MgZn3Sn4As8 (No. 1) was studied in vdW-DF3-opt2, where its calculated band gap equals 0.00 eV.

Ag5BrI4 (I4/mmm) (on the lattice of Na5BrI4) was studied in DFT-HSE06, where its calculated band gap equals 1.98 eV.